## zirconium(III) nitride (Fm-3m), Sb_i migration
RPBE on r²SCAN geometries results
remark: not checked against measurements
migration barrier (in all three dimensions): 2.93 eV
solution energy at the highest saddle (against bulk Sb): 14.40 eV
energy of the true interstitial above the lowest form, where it takes a host atom's site: 2.84 eV
migration barrier as a true interstitial, never resting on a host atom's site: 0.16 eV

## Ta5N6 (P6_3/mcm), In_i migration
optB86b-vdW on r²SCAN geometries results
remark: not checked against measurements
energy of the true interstitial above the lowest form, where it takes a host atom's site: 0.00 eV

## β-Si3N4(10-10) with NH2 and NH coverages of 4.5 and 4.5 nm⁻², etch step (*N)3SiF + HF(g) + H2O(g) → (*N)2SiF2 + *NH + H2O(g) (HF breaking the Si-N back bond, with H2O as the proton's relay), simulation cell of 1.32 nm²
RPBE//r²SCAN+rVV10 results
remark: not checked against measurements
reaction energy (from the separated reactants to the separated products): -0.04 eV
reaction energy (from the separated reactants to the separated products, at the best site found): -0.30 eV

## unsupported 8-cation-layer (011) slab cleaved from ferroelectric o-HfO2 (Pca21), polar c axis, 1×2 supercell, 1 OH⁻ adsorbed on the positive surface and as many H⁺ on the negative surface per 74 Å² cell
r²SCAN+rVV10 results
remark: not checked against measurements; sensitive to the arrangement of H; the k-mesh can miss a band edge
electron affinity (from the bulk band edge, polarization's positive face): 1.64 eV

## hydroxylated α-Al2O3(1-102), with 4.1 terminal OH and 4.1 bridging OH per nm², surface Al atom (bonded to 5 O, and to S of the adsorbate; 1.5 Å below the adsorbate-free surface's top heavy atom) beside reacted EtSH (split into C2H5S (on Al) and H (on O)), coverage 0.82 per nm²
PBEsol ΔSCF on r²SCAN+rVV10 geometries results
remark: its lab check passed, but had no case like this; other products may be lower
core-level Al 2p3/2 binding-energy shift (relative to the substrate's own line): 0.01 eV

## vitreous La2Hf2O7, reaction La-O + H2O → La-OH + H-O of one molecule with one La-O bond, site picked for a low product: 2.5 Å bond, attacked La coordinated by 7 O, leaving O coordinated by 2 Hf and 1 La at 105°, 108° to the bond
r²SCAN+rVV10 results
remark: barely checked against measurements; a learned potential made the glass; other bonds change too; probably about 0.2 eV too low, to judge by coupled cluster on molecules; the search is unsure in glasses with a metal; next to no barrier is left with zero-point energy; the attacked bond doesn't fully break
activation barrier (from the molecule's lowest state beside the bond): 0.12 eV

## 2H-MoS2 (P63/mmc) with a substitutional Cl_S density of 7.7×10²⁰ cm⁻³ (2.08% of the S sublattice), bulk layered crystal, periodic array of neutral dopants, at the undoped r2SCAN+rVV10 lattice, site symmetry m
r²SCAN+rVV10 results
remark: not checked against measurements; another form is close in energy, and other methods may prefer it
mean linear lattice strain if the cell were freed: 0.082 %
lattice strain along c if the cell were freed: 0.099 %
lattice strain perpendicular to c if the cell were freed: 0.074 %
linear lattice strain per dopant density: 1.07 Å³
theoretical change in the band gap from the dopants' lattice strain alone: 0.004 eV

## a-HfO2 on a-InGaZn4O7, Ga atom (bonded to 4 O at 1.83 to 1.94 Å; 2.8 Å from the defect's centre; 4.4 Å into the amorphous InGaZn4O7 from the interface) at an O vacancy (charge +2; 2.7 Å into the amorphous InGaZn4O7 from the interface) in a stack
HSE06 ΔSCF results
remark: atoms' shifts narrowly missed their lab check; one small model of the interface; includes a wider rearrangement of the stack
core-level Ga 2p binding-energy shift (relative to the mean line inside the amorphous InGaZn4O7 without the defect): 0.20 eV

## the gas-phase protolysis MoCl3I + HI → MoCl2I2 + HCl
ωB97M-V//ωB97X-D3(BJ) results
remark: this method missed its lab check on activation energies; part of the path wasn't followed, so the barrier may be higher
activation enthalpy at 298 K (from separated reactants, triplet path): 46.5 kJ/mol

## reaction [Zr(OH)4(H2O)2] + C6H6O3 ⇌ [Zr(C6H5O3)(OH)3(H2O)] + 2 H2O in aqueous solution, ligand, in any protonation state: maltolate
PBE0-D3(BJ)/SMD//B3LYP-D4 with 12 explicit outer waters results
remark: not checked against measurements, and ωB97M-V/SMD's mean absolute error on binding constants is 2.5 log units
log10 of the equilibrium constant at 25 °C: 8.1

## fluorinated rutile SnO2(110), with 9.3 F per nm², reaction Sn* + 4 F* + DME(g) → Sn vacancy + SnF4(DME)(g) (DME = 1,2-dimethoxyethane) at a top Sn atom (originally bonded to 5 O and 1 F), 1.29 nm² cell
ωB97M-V//r²SCAN+rVV10 results
remark: not checked against measurements; sensitive to the slab's thickness
overall reaction energy per atom removed: 4.39 eV

## bare Al(111), O atom (bonded to N, and to Al of the surface) of intact adsorbed NO, coverage 0.91 per nm²
r²SCAN ΔSCF on r²SCAN+rVV10 geometries results
remark: its lab check passed, but had no case like this; at best metastable, as a reacted form is lower
core-level O 1s binding energy (from the Fermi level, calibrated to one measured line): 530.33 eV

## P42/mnm bct ZnO (100) film, free-standing, 6 cation layers, Miller indices referred to a 5.5 × 5.5 × 3.3 Å cell, 2×1 surface cell, 2 H2O adsorbed per 36 Å² cell on each surface
LDA on r²SCAN+rVV10 geometries results
remark: not checked against measurements; sensitive to the arrangement of H
magnitude of the difference between its faces' vacuum levels: 0.00 eV

## H/Ge(100)-(2×1) with H-Ge-Ge-H dimers, etch step (*Ge)2(*GeH)GeF + F2(g) → (*Ge)(*GeH)GeF2 + *GeF (F2 breaking the Ge-Ge back bond), simulation cell of 1.28 nm²
HSE06-D3(BJ)//r²SCAN+rVV10 results
remark: not checked against measurements
reaction energy (from the separated reactants to the product): -5.69 eV

## amorphous In-Ga-Zn-O (In:Ga:Zn = 4:1:1), Zn atom (bonded to 5 O; 3.37 Å from the defect) at an O vacancy holding two H (charge +2; as one H on metal and a hydroxyl; the missing O was bonded to 4 In; nearest metals In at 2.1 Å, In at 2.3 Å, In at 2.5 Å, In at 2.6 Å and Ga at 3.3 Å)
DFT (r2SCAN) results
remark: not checked against measurements; a learned potential made the glass; without the cell's charged background, about 0.2 eV higher per unit of positive charge; with the core hole its sign may differ
initial-state Zn 1s binding-energy shift (relative to its element's mean in the defect-free film): -0.36 eV
initial-state Zn 1s binding-energy shift (relative to the same atom without the defect): 0.03 eV

## amorphous indium-zinc oxide (1:5 In:Zn), O atom (neighbours Zn at 1.94 Å (which has 4 O), Zn at 1.95 Å (4 O), Zn at 1.97 Å (3 O), Zn at 2.01 Å (3 O); 2.65 Å from the defect) at an O vacancy (charge 0; the missing O was bonded to 4 Zn; nearest metals Zn at 1.5 Å, Zn at 1.8 Å, Zn at 2.0 Å, Zn at 2.4 Å and Zn at 3.2 Å)
r²SCAN with a full core hole results
remark: such values missed their lab check; a learned potential made the glass
shift of the onset of the O K-edge absorption (relative to the same atom without the defect): -0.17 eV
shift of the centroid of the O K-edge absorption (relative to the same atom without the defect): -0.10 eV

## IrAl (Pm-3m), vacancy-assisted Si migration, substituting for Al, as a complex with a vacant Al site
optB86b-vdW on r²SCAN geometries results
remark: not checked against measurements
solute-vacancy binding energy (positive if they attract): 0.29 eV

## hafnium zirconate (Pc), complex of an O vacancy and an O vacancy, first O site with 2 Hf and 2 Zr neighbours (average 2.19 Å), second O site with 2 Hf and 2 Zr neighbours (average 2.19 Å), total moment 0 μB in the 0 charge state and 1 μB in the -1 state, 0 state in a metastable structure
DFT (r2SCAN) results
remark: one charge is never the lowest (negative U); such values missed their lab check
relaxation energy (charge 0, from the geometry of charge -1): 0.66 eV
Huang Rhys factor (charge 0, from the geometry of charge -1): 16
effective phonon energy (charge 0, along the 0/-1 configuration coordinate): 30 meV
effective phonon energy (charge -1, along the 0/-1 configuration coordinate): 28 meV

## Ta_5 cluster on the clean RuAl(110) surface, lowest-energy 3D or upright configuration
DFT-PBEsol results
shortest Ta-Ta distance within the cluster: 2.67 Å
shortest distance to a surface Ru atom: 2.48 Å
net Bader charge on the cluster: 1.05 e
net Hirshfeld spin moment on the cluster: 0.0 μB
adhesion energy against the free cluster frozen in this shape (positive if bound): 18.08 eV

## a-HfO2 on a-SiO2, Si atom (bonded to 1 H at 1.46 Å and 3 O at 1.60 to 1.64 Å; bonded to the added H; 1.0 Å into the amorphous SiO2 from the interface) at interstitial H (charge -1; 2.3 Å into the amorphous SiO2 from the interface) in a stack
r²SCAN ΔSCF on HSE06 geometries results
remark: atoms' shifts narrowly missed their lab check; one small model of the interface; the frozen core made Si's shifts 12% too large in test molecules
core-level Si 2p binding-energy shift (relative to the mean line inside the amorphous SiO2 without the defect): -1.79 eV

## amorphous indium-zinc oxide (2:1 In:Zn), O atom (bonded to 3 In and 1 Zn; 3.86 Å from the defect) at an O vacancy with one H 3.8 Å away (charge -1; as H on metal; the missing O was bonded to 3 In and 1 Zn; the metals nearest to the vacant site are Zn at 1.8 Å, In at 1.8 Å, In at 2.2 Å, Zn at 2.9 Å and In at 3.2 Å)
DFT (r2SCAN) results
remark: such values missed their lab check; a learned potential made the glass; it may ionize in a larger cell; metals trap two of the electrons, and in HSE06 such forms are almost never as stable as charge +1
quadrupole coupling C_Q of ¹⁷O: -1.16 MHz
field-gradient asymmetry η: 0.44

## amorphous In-Ga-Zn-O (In:Ga:Zn = 2:2:1), O atom (neighbours Ga at 1.85 Å (which has 4 O), Ga at 1.87 Å (4 O), In at 2.05 Å (5 O)), pristine, quenched model 8, 1 eV broadening, energies calibrated against the measured ZnO peak
r²SCAN with a full core hole results
remark: not checked against measurements; a learned potential made the glass
peak cross-section of the O K-edge absorption (1st of 3 peaks): 0.86 Mb
peak cross-section of the O K-edge absorption (2nd of 3 peaks): 1.29 Mb
peak cross-section of the O K-edge absorption (3rd of 3 peaks): 0.46 Mb

## a-Al2O3 on a-SiO2, O atom (bonded to 2 Si at 1.60 to 1.61 Å with an angle of 150°; 2.4 Å from the defect's centre; 6.4 Å into the amorphous SiO2 from the other interface) at an O vacancy (charge 0; 5.9 Å into the amorphous SiO2 from the interface) in a stack
HSE06 ΔSCF results
remark: atoms' shifts narrowly missed their lab check; one small model of the interface; includes this model's interface dipole
core-level O 1s binding-energy shift (relative to the mean line inside the amorphous Al2O3 without the defect): 0.39 eV

## single O vacancy in the near-interface region of an amorphous SiO2/(-201)-oriented β-Ga2O3 structure, 6.1 Å into β-Ga2O3 from interface 2, site bonded to 4 Ga
DFT (r2SCAN) results
remark: one site in one model; shallow levels aren't counted
stable charge with the Fermi level at the VBM of β-Ga2O3: 2 e
stable charge with the Fermi level at the CBM of β-Ga2O3: 0.00 e